When the PtSeTe/MoSTe vdW heterojunction is calculated with r²SCAN+rVV10 with HSE06 band edges (remark: this method failed a lab check: barrier for holes), the hole barrier from the lower sheet into the upper is -0.0117 eV.
We ran r²SCAN+rVV10 with HSE06 band edges on the ZrSe2/SiH vdW heterojunction (remark: this method failed a lab check: barrier for holes) and found that its hole barrier from the lower sheet into the upper is 0.461 eV.
We ran r²SCAN+rVV10 with HSE06 band edges on the MoSSe/PtS2 vdW heterojunction (remark: this method failed a lab check: barrier for holes) and found that its hole barrier from the lower sheet into the upper is -1.24 eV.
We ran r²SCAN+rVV10 with HSE06 band edges on the HfS2/PbI2 vdW heterojunction (remark: this method failed a lab check: barrier for holes) and found that its hole barrier from the lower sheet into the upper is 0.0822 eV.
When the PdS2/WTeSe vdW heterojunction is calculated with r²SCAN+rVV10 with HSE06 band edges (remark: this method failed a lab check: barrier for holes), the hole barrier from the lower sheet into the upper is 0.787 eV.
We ran r²SCAN+rVV10 with HSE06 band edges on WSe2 on PtSe2 (remark: this method failed a lab check: barrier for holes) and found that its hole barrier from the lower sheet into the upper is -0.544 eV.
When the HfSe2/CdPSe3 vdW heterojunction is calculated with r²SCAN+rVV10 with HSE06 band edges (remark: this method failed a lab check: barrier for holes), the hole barrier from the lower sheet into the upper is -0.368 eV.
We ran r²SCAN+rVV10 with HSE06 band edges on the ZrS3/GaSe vdW heterojunction (remark: this method failed a lab check: barrier for holes) and found that its hole barrier from the lower sheet into the upper is 0.284 eV.
When the PtS2/PtSe2 vdW heterojunction is calculated with r²SCAN+rVV10 with HSE06 band edges (remark: this method failed a lab check: barrier for holes), the hole barrier from the lower sheet into the upper is 0.989 eV.
We ran r²SCAN+rVV10 with HSE06 band edges on WSTe on Mo0.25W0.75Se2 (remark: this method failed a lab check: barrier for holes) and found that its hole barrier from the lower sheet into the upper is -0.651 eV.
We ran r²SCAN+rVV10 with HSE06 band edges on the CdCl2/arsenene vdW heterojunction (remark: this method failed a lab check: barrier for holes) and found that its hole barrier from the lower sheet into the upper is 3.25 eV.
When the CaI2/ZrSe3 vdW heterojunction is calculated with r²SCAN+rVV10 with HSE06 band edges (remark: this method failed a lab check: barrier for holes), the hole barrier from the lower sheet into the upper is 1.31 eV.